DFT (LDA) gives a bilayer of MoSiGeN4 (N-Si-N-Mo-N-Ge-N from the bottom) on MoSiGeN4 (N-Ge-N-Mo-N-Si-N from the bottom) in AbBcBbA BaAcAaB stacking (stacking notation starts at the bottom, capitals mark anions) (remark: not checked against measurements) a VBM relative to the vacuum level above of -5.853 eV and an E_CBM w.r.t. the vacuum above the top surface of -4.557 eV.

rev-vdW-DF2 gives a two-layer SnSSe on SnS2 heterostructure in the AbC BaC stacking, with Se-Sn-S sequence from the bottom in the top layer (stacking notation starts at the bottom, capitals mark anions, common in-plane lattice imposed on the layers) (remark: not checked against measurements) a VBM relative to the vacuum level above of -6.384 eV and an E_CBM w.r.t. the vacuum above the top surface of -5.795 eV.

rev-vdW-DF2 predicts that AbbA BccB AbbA BaaB-stacked 4-layer GaS (stacking notation starts at the bottom, capitals mark anions) (remark: not checked against measurements) has a VBM relative to the vacuum level above of -5.917 eV and an E_CBM w.r.t. the vacuum above the top surface of -4.167 eV.

DFT (LDA) predicts that a bilayer of HfSSe (Se-Hf-S from the bottom) on HfS2 in AbC AcB stacking (sites lettered from the bottom, anions in capitals, strained to a common lattice) (remark: not checked against measurements) has a VBM relative to the vacuum level above of -5.708 eV and an E_CBM w.r.t. the vacuum above the top surface of -5.320 eV.

rev-vdW-DF2 with spin-orbit coupling predicts that a bilayer of GaSe-type GaInSe2 (Se-Ga-In-Se from the bottom) on SnSe2 in AbC AccA stacking (stacking notation starts at the bottom, capitals mark anions, common in-plane lattice imposed on the layers) (remark: not checked against measurements) has a vacuum-aligned VBM (upper-side vacuum as zero, at 0.21 of the Γ-to-K path) of -6.041 eV, a contribution of layer 1 from the bottom to the valence band maximum of 22 %, a contribution of layer 2 from the bottom to the valence band maximum of 78 %, a conduction band edge at M with respect to the vacuum level above the slab of -5.578 eV, a layer-resolved CBM weight (layer 1, numbered bottom to top) of 95 % and a layer-resolved CBM weight (layer 2, numbered bottom to top) of 5 %.

r²SCAN+rVV10 predicts that an antiparallel bilayer of CdI2-type ZnBr2 on ZrSe2 with AbC AcB stacking (stacking notation starts at the bottom, capitals mark anions, common in-plane lattice imposed on the layers) (remark: not checked against measurements) has a Γ-point valence band edge referenced to the upper vacuum level of -5.818 eV, a contribution of layer 1 from the bottom to the valence band maximum of 100 %, a contribution of layer 2 from the bottom to the valence band maximum of 0.00 %, a conduction band edge at M with respect to the vacuum level above the slab of -5.072 eV, a layer-resolved CBM weight (layer 1, numbered bottom to top) of 100 % and a layer-resolved CBM weight (layer 2, numbered bottom to top) of 0.00 %.

DFT (LDA) gives a bilayer of SnSSe (S-Sn-Se from the bottom) on HfSe2 in AbC BcA stacking (sites lettered from the bottom, anions in capitals, strained to a common lattice) (remark: not checked against measurements; rough, as the gap is nearly or fully closed) a VBM relative to the vacuum level above of -5.454 eV and an E_CBM w.r.t. the vacuum above the top surface of -5.371 eV.

DFT-PBEsol predicts that monolayer HfOI2 (NbOI2 type) (relaxed from a polar start) (remark: not checked against measurements; it has no polar well) has a VBM relative to the vacuum level above of -5.612 eV and an E_CBM w.r.t. the vacuum above the top surface of -4.479 eV.

DFT (LDA) gives bilayer WSi2N4 in the parallel AbBcBbA BcCaCcB configuration (vertical pressure Pz = 2 GPa, site labels in bottom-up order, uppercase anions) (remark: not checked against measurements) a VBM relative to the vacuum level above of -5.062 eV and an E_CBM w.r.t. the vacuum above the top surface of -3.263 eV.

rev-vdW-DF2 with spin-orbit coupling gives a bilayer of α-In2Se3-type Al2Te3 (fourfold side down) in AbBcA BaAcB stacking (stacking notation starts at the bottom, capitals mark anions) (remark: not checked against measurements; rough, as the gap is nearly or fully closed) a Γ-point valence band edge referenced to the upper vacuum level of -5.642 eV, a contribution of layer 1 from the bottom to the valence band maximum of 0.00 %, a contribution of layer 2 from the bottom to the valence band maximum of 100 %, an EC − E_vac (vacuum above, CBM at k = Γ + 0.91(M − Γ)) of -5.627 eV, a layer-resolved CBM weight (layer 1, numbered bottom to top) of 96 % and a layer-resolved CBM weight (layer 2, numbered bottom to top) of 4 %.

rev-vdW-DF2 with spin-orbit coupling predicts that a bilayer of GaSe-type Ga2SeTe (Se-Ga-Ga-Te from the bottom) in AbbA CaaC stacking (sites lettered from the bottom, anions in capitals) (remark: not checked against measurements) has a Γ-point valence band edge referenced to the upper vacuum level of -4.664 eV, a contribution of layer 1 from the bottom to the valence band maximum of 100 %, a contribution of layer 2 from the bottom to the valence band maximum of 0.00 %, an E_CBM at Γ w.r.t. the vacuum above the top surface of -4.139 eV, a layer-resolved CBM weight (layer 1, numbered bottom to top) of 25 % and a layer-resolved CBM weight (layer 2, numbered bottom to top) of 75 %.

HSE06 on r²SCAN+rVV10 geometries predicts that Al2SeTe2 quintuple layer of α-In2Se3 type (Te-Al-Te-Al-Se from the top) (top-tetrahedral reversed form strained to the lattice of the bottom-tetrahedral polar form) (remark: not checked against measurements) has a Γ-point valence band edge referenced to the upper vacuum level of -4.525 eV and an EC − E_vac (vacuum above, CBM at k = Γ + 0.96(M − Γ)) of -2.960 eV.

optB86b-vdW gives AbA BcB-stacked Janus bilayer WSSe (Se-W-S/S-W-Se) (vertical pressure Pz = 1 GPa, site labels in bottom-up order, uppercase anions) (remark: not checked against measurements) a VBM relative to the vacuum level above of -4.668 eV and an E_CBM w.r.t. the vacuum above the top surface of -3.632 eV.

rev-vdW-DF2 with spin-orbit coupling predicts that a parallel bilayer of H-WTe2 on SnS2 in AbC AbA stacking (stacking notation starts at the bottom, capitals mark anions, common in-plane lattice imposed on the layers) (remark: not checked against measurements; rough, as the gap is nearly or fully closed) has an Ev(K) vs. top-surface vacuum level of -4.691 eV, a contribution of layer 1 from the bottom to the valence band maximum of 1 %, a contribution of layer 2 from the bottom to the valence band maximum of 99 %, a conduction band edge at M with respect to the vacuum level above the slab of -4.844 eV, a layer-resolved CBM weight (layer 1, numbered bottom to top) of 88 % and a layer-resolved CBM weight (layer 2, numbered bottom to top) of 12 %.

PBEsol with spin-orbit coupling predicts that monolayer NbOBr2 (NbOI2 type) (ε = +2% along the M–O chain direction, halogen-bridged axis held fixed, relaxed from a polar initial structure) (remark: not checked against measurements) has a valence band maximum relative to the vacuum above (at 0.08 of the way from X to S) of -5.626 eV and an E_CBM(Y) − E_vac (top side) of -4.671 eV.

rev-vdW-DF2 with spin-orbit coupling gives a bilayer of GaSe-type In2SSe (S-In-In-Se from the bottom) on InSe in AbbA BaaB stacking (sites lettered from the bottom, anions in capitals, strained to a common lattice) (remark: not checked against measurements) a vacuum-aligned VBM (upper-side vacuum as zero, at 0.15 of the Γ-to-K path) of -5.813 eV, a contribution of layer 1 from the bottom to the valence band maximum of 58 %, a contribution of layer 2 from the bottom to the valence band maximum of 42 %, an E_CBM at Γ w.r.t. the vacuum above the top surface of -4.818 eV, a layer-resolved CBM weight (layer 1, numbered bottom to top) of 29 % and a layer-resolved CBM weight (layer 2, numbered bottom to top) of 71 %.

rev-vdW-DF2 with spin-orbit coupling predicts that the ZrSSe-on-ZrSe2 bilayer, AbC BcA stacked, with the ZrSSe layer ordered S-Zr-Se upward (stacking notation starts at the bottom, capitals mark anions, common in-plane lattice imposed on the layers) (remark: not checked against measurements; rough, as the gap is nearly or fully closed) has a Γ-point valence band edge referenced to the upper vacuum level of -5.606 eV, a contribution of layer 1 from the bottom to the valence band maximum of 99 %, a contribution of layer 2 from the bottom to the valence band maximum of 1 %, a conduction band edge at M with respect to the vacuum level above the slab of -5.542 eV, a layer-resolved CBM weight (layer 1, numbered bottom to top) of 67 % and a layer-resolved CBM weight (layer 2, numbered bottom to top) of 33 %.

r²SCAN+rVV10 predicts that a bilayer of H-MoSTe (S-Mo-Te from the bottom) in AbA BcB stacking (sites lettered from the bottom, anions in capitals) (remark: not checked against measurements; rough, as the gap is nearly or fully closed) has a Γ-point valence band edge referenced to the upper vacuum level of -3.453 eV, a contribution of layer 1 from the bottom to the valence band maximum of 98 %, a contribution of layer 2 from the bottom to the valence band maximum of 2 %, an E_CBM(K) − E_vac (top side) of -3.446 eV, a layer-resolved CBM weight (layer 1, numbered bottom to top) of 0.00 % and a layer-resolved CBM weight (layer 2, numbered bottom to top) of 100 %.

rev-vdW-DF2 gives AcBbA BcCaB-stacked bilayer In2S3 (α-In2Se3 structure) with the tetrahedral sides facing each other (vertical pressure Pz = 8 GPa, site labels in bottom-up order, uppercase anions) (remark: not checked against measurements; a layer's own planes slip at some shifts, so it may keep its form only by symmetry) a VBM relative to the vacuum level above of -7.246 eV and an E_CBM w.r.t. the vacuum above the top surface of -6.291 eV.

rev-vdW-DF2 with spin-orbit coupling predicts that the AbbA BaaB-stacked GaSe-type In2SeTe bilayer, upper layer Te-In-In-Se and lower layer Se-In-In-Te from the bottom (stacking notation starts at the bottom, capitals mark anions) (remark: not checked against measurements) has a Γ-point valence band edge referenced to the upper vacuum level of -5.443 eV, a contribution of layer 1 from the bottom to the valence band maximum of 50 %, a contribution of layer 2 from the bottom to the valence band maximum of 50 %, an E_CBM at Γ w.r.t. the vacuum above the top surface of -4.924 eV, a layer-resolved CBM weight (layer 1, numbered bottom to top) of 50 % and a layer-resolved CBM weight (layer 2, numbered bottom to top) of 50 %.

HSE06 on r²SCAN+rVV10 geometries predicts that a bilayer of GaSe-type GaInS2 (S-Ga-In-S from the bottom) on PtSe2 in AbC AbbA stacking (sites lettered from the bottom, anions in capitals, strained to a common lattice) (remark: not checked against measurements) has a vacuum-aligned VBM (upper-side vacuum as zero, at 0.24 of the Γ-to-K path) of -6.407 eV, a contribution of layer 1 from the bottom to the valence band maximum of 73 %, a contribution of layer 2 from the bottom to the valence band maximum of 27 %, an EC − E_vac (vacuum above, CBM at k = Γ + 0.44(M − Γ)) of -4.472 eV, a layer-resolved CBM weight (layer 1, numbered bottom to top) of 96 % and a layer-resolved CBM weight (layer 2, numbered bottom to top) of 4 %.

rev-vdW-DF2 predicts that a bilayer of α-In2Se3-type In2Te3 (fourfold side up) on α-In2Se3-type In2Te3 (fourfold side down) in AbBcA BcAaB stacking (sites lettered from the bottom, anions in capitals) (remark: not checked against measurements; a layer's own planes slip at some shifts, so it may keep its form only by symmetry) has a VBM relative to the vacuum level above of -4.720 eV and an E_CBM w.r.t. the vacuum above the top surface of -4.411 eV.

optB86b-vdW predicts that a heterostructure of monolayer SnSe2 on polar monolayer CuBiP2Se6 (cells: √3×√3 on 1×1, rotation: 30°, strained to fit: polar layer, its dipole: away from SnSe2, its contact side: without Cu) (remark: not checked against measurements) has a VBM relative to the vacuum level above of -6.089 eV and an E_CBM w.r.t. the vacuum above the top surface of -5.324 eV.

rev-vdW-DF2 with spin-orbit coupling predicts that R-type (parallel) bilayer GaSe with the stacking sequence AbbA BccB (vertical pressure Pz = 2 GPa, site labels in bottom-up order, uppercase anions) (remark: not checked against measurements) has a vacuum-aligned VBM (upper-side vacuum as zero, at 0.14 of the Γ-to-K path) of -5.526 eV, a contribution of layer 1 from the bottom to the valence band maximum of 49 %, a contribution of layer 2 from the bottom to the valence band maximum of 51 %, an E_CBM at Γ w.r.t. the vacuum above the top surface of -4.313 eV, a layer-resolved CBM weight (layer 1, numbered bottom to top) of 50 % and a layer-resolved CBM weight (layer 2, numbered bottom to top) of 50 %.